Compound & Symmetry & Method & Remark & Formation energy referenced to the P21/c phases of GeSiO₄ and SnSiO₄ [meV/atom] \\
\hline
SnGeSi₂O₈ & P1̄ & SCAN & doubtful: it includes the strain energy of another functional's geometry & 19.22 \\